Q: What does DFT (r2SCAN) give for orthorhombic Mn3LaBa2O7 (Pmmm, #47)?
A: The mean atomic volume is 14.2 Å³/atom.

Task: estimate the r²SCAN+rVV10 result for trigonal Bi2Mg2Ca (P-3m1, #164).
Answer: magnetic moment 0.00 Bohr magnetons per atom